Calculated properties

Within r²SCAN, the (100) surface plane of BaAl<sub>3</sub> (space group Cmcm) is found to have a surface energy γ of 0.75 J m⁻².
Y<sub>2</sub>SiO<sub>4</sub>(CO<sub>3</sub>) (space group P-1) was studied in HSE06, where its computed smallest direct gap equals 6.92 eV and its computed fundamental gap including spin–orbit effects equals 6.88 eV.
Tl<sub>3</sub>MoNF<sub>5</sub> (space group P1) was studied in r2SCANh, where its computed band gap E<sub>g</sub> equals 2.53 eV.
Within anisotropic Eliashberg theory in PBEsol, rock-salt ScSe (space group Fm-3m) is found to have a critical temperature within the anisotropic Migdal–Eliashberg formalism of 8.4 K.
Within r²SCAN, the (110) surface plane of TaW<sub>2</sub>GeSi<sub>5</sub> (space group I4mm) is found to have a surface energy γ of 2.25 J m⁻².
Within HSE06, Be4TeO7 (space group P63mc) is found to have a computed smallest direct gap of 4.65 eV.
Within r2SCAN, from the elastic constants, 2H-CuScO<sub>2</sub> (space group P6<sub>3</sub>/mmc) is found to have a polycrystalline longitudinal sound velocity of 6.85 km/s, a S-wave velocity V<sub>S</sub> of the polycrystalline aggregate of 3.27 km/s and a Debye characteristic temperature from elastic data of 453 K.
tetragonal ZrMnCo2As2 (space group I-42d, No. 122) was studied in r²SCAN, where its largest local moment equals 3.66 μ_B, its volume magnetization μ<sub>0M</sub> equals 0.38 T, its magnitude of the spin polarisation of the Fermi-level density of states equals 100 % and its energy of the lowest non-ferromagnetic order relative to the ferromagnetic state equals 50 meV per magnetic atom.
AlSbB<sub>2</sub>O<sub>6</sub> (space group C2/c) was studied in rev-vdW-DF2, where its computed smallest direct gap equals 2.81 eV.
LiSr<sub>4</sub>CeCd<sub>4</sub>As<sub>7</sub> (space group R3m) was studied in r²SCAN, where its bulk modulus B<sub>0</sub> equals 52 GPa.
Within r2SCAN+rVV10, Na<sub>2</sub>PdH<sub>6</sub> (space group Fm-3m) is found to have an atomic volume of 10.4 Å³/atom.
GdFeNiCu (space group R3m) was studied in r²SCAN, where its ΔE<sub>f</sub> equals -0.12 eV/atom.
Sn<sub>3</sub>TeSe<sub>2</sub> (space group Pnma) (temperature: 600, bands: hse06, carriers: electrons, doping: 19) was studied in perturbation theory (r2SCAN), where its high-frequency dielectric constant ε<sub>∞</sub> used in the AMSET calculation equals 17.1.
Within r2SCAN, from the optical spectrum, Mg<sub>2</sub>PdAg (space group Fm-3m) is found to have a Drude plasma frequency of 8.31 eV.
Within r²SCAN, In<sub>4</sub>S<sub>3</sub> (space group C2/m) is found to have an energy above the lowest-energy combination of other phases of 44 meV per atom.
Within a calculation of effective masses (r2SCAN on HSE06's structure, without spin-orbit coupling), anatase HfO<sub>2</sub> is found to have an abs(E<sub>v</sub>↑ − E<sub>v</sub>↓) of 0.00 eV.